First-principles data

At the r2SCAN+rVV10//rev-vdW-DF2 level, the reaction Mo(C6H6)2* + O* → Mo(C6H6)* + cyclo[CH(O)CHCHCHCHCH]* on Mo(110) precovered with 4.6 O per nm² (supercell area of 1.75 nm²) (remark: the same calculation in rev-vdW-DF2 missed its lab check on clean surfaces' barriers; the path may rise further; only an estimate, as no saddle converged) shows a reaction barrier referenced to the separately adsorbed reactants of 1.14 eV.
According to optB88-vdW//rev-vdW-DF2, H2O(a) + I(a) → HI(a) + OH(a) on Mo5Si3(110) (Si-terminated) (remark: the same calculation in rev-vdW-DF2 missed its lab check) has a reaction barrier referenced to the separately adsorbed reactants of 1.08 eV.
According to rev-vdW-DF2, amidine formation on Co(0001) via Me-amd(ad) + H2O2(ad) → HMe-amd(ad) + OOH(ad) (HMe-amd: N,N'-dimethylacetamidine, Me-amd: N,N'-dimethylacetamidinate) (remark: this method missed its lab check; a reactant or product has no intact minimum) has a reaction barrier referenced to the separately adsorbed reactants of 0.08 eV.
According to RPBE//rev-vdW-DF2, the reaction Rh(cod)(Cp)* + O* → Rh(cod)* + cyclo[CH(O)CHCHCHCH]* on Rh(211) precovered with 7.9 O per nm² (1.78 nm² cell, cod: 1,5-cyclooctadiene) (remark: the surface itself rearranges; the layer rearranges into a higher form than its reference, and a lower one may exist; an adsorbate's ring lies on the surface, and has nearly left its metal; the barrier may be too high, as the path starts above the reactants' lowest state; the barrier may be too low, as DFT didn't follow the whole path; DFT didn't follow the whole path) has a reaction barrier referenced to the separately adsorbed reactants of 0.99 eV.
According to rev-vdW-DF2, the reaction Ir(EtCp)(cod)* + H* → Ir(cod)* + EtCpH* on Ir(100) (EtCpH: 1-ethylcyclopentadiene, cod: 1,5-cyclooctadiene) (remark: this method missed its lab check; the path may rise further; only an estimate, as no saddle converged) has a reaction barrier referenced to the separately adsorbed reactants of 0.41 eV.
According to optB88-vdW//rev-vdW-DF2, the reaction CCHCH2CHCCH2CH2CO* + O* → CCHCH2CHCCHCH2CO* + OH* on Pt(111) (remark: the same calculation in rev-vdW-DF2 missed its lab check) has a reaction barrier referenced to the separately adsorbed reactants of 1.49 eV.
At the RPBE//rev-vdW-DF2 level, the reaction Al(C2H5)3* + NiCl2* → Al(C2H5)3Cl* + NiCl* on Al-terminated NiAl(100) (remark: close to its periodic image, so may depend on the cell's size; the barrier may be far too high, as the path may not begin at the reactant's lowest pose; only an estimate, as no saddle converged) shows a reaction barrier referenced to the separately adsorbed reactants of 0.64 eV.
According to rev-vdW-DF2, Ta(NH)I3* + H* → Ta(NH)I2* + HI* on the N-terminated ε-TaN(10-11) surface (remark: this method missed its lab check; a pose with a barely broken bond is lower; the barrier may be far too high, as the path may not begin at the reactant's lowest pose) has a reaction barrier referenced to the separately adsorbed reactants of 2.50 eV.
According to optB88-vdW//rev-vdW-DF2, the reaction MoI4* + SiCl3* → MoI3* + SiCl3I* on Mo/Si-terminated tetragonal MoSi2(110) (remark: the same calculation in rev-vdW-DF2 missed its lab check) has a reaction barrier referenced to the separately adsorbed reactants of 0.76 eV.
At the rev-vdW-DF2 level, the surface reaction Al(CH3)2Cl2(ads) + TiCl3(ads) → Ti(CH3)Cl3(ads) + Al(CH3)Cl2(ads) on Al-terminated Al3Ti(110) (remark: this method missed its lab check; the barrier may be too low, as DFT didn't follow the whole path; only an estimate, as no saddle converged) shows a reaction barrier referenced to the separately adsorbed reactants of 0.66 eV.
According to optB88-vdW//rev-vdW-DF2, the reaction IrF6* + Si* → IrF5* + SiF* on Si-terminated IrSi(011) (axes b < a < c) precovered with 7.6 Si per nm² (1.57 nm² cell) (remark: the same calculation in rev-vdW-DF2 missed its lab check on clean surfaces' barriers; the surface itself rearranges; an adsorbed state may be short-lived; it may split as it lands; only an estimate, as no saddle converged; the top lies below the separated reactants or products) has a reaction barrier referenced to the separately adsorbed reactants of -0.27 eV.
At the rev-vdW-DF2 level, the reaction H2* + I* → HI* + H* on Al/Cu-terminated η2-CuAl(001) (axes b < c < a) (remark: this method missed its lab check) shows a reaction barrier referenced to the separately adsorbed reactants of 1.40 eV.
At the RPBE//rev-vdW-DF2 level, the reaction ZrCl4* + H* → ZrCl3* + HCl* on Al-terminated D023-ZrAl3(110) shows a reaction barrier referenced to the separately adsorbed reactants of 2.30 eV.
According to r2SCAN+rVV10//rev-vdW-DF2, the reaction IrCl(CO)3* + Al* → Ir(CO)3* + AlCl* on Al/Ir-terminated IrAl(110) precovered with 3.9 Al per nm² (1.02 nm² cell) (remark: the same calculation in rev-vdW-DF2 missed its lab check on clean surfaces' barriers; an adsorbed state may be short-lived; it may split as it lands; only an estimate, as no saddle converged; the top lies below the separated reactants or products) has a reaction barrier referenced to the separately adsorbed reactants of -0.22 eV.
According to RPBE//rev-vdW-DF2, SiH4* + F* → SiH3* + HF* on the Si-terminated (021) surface of ZrSi2, indexed with axes c < a < b (remark: only an estimate, as no saddle converged) has a reaction barrier referenced to the separately adsorbed reactants of 1.06 eV.
According to optB88-vdW//rev-vdW-DF2, the reaction HfCp2Cl2* + Si* → HfCp2Cl* + SiCl* on Si-terminated HfSi(210) (axes b < c < a) (remark: the same calculation in rev-vdW-DF2 missed its lab check; only an estimate, as no saddle converged) has a reaction barrier referenced to the separately adsorbed reactants of 0.62 eV.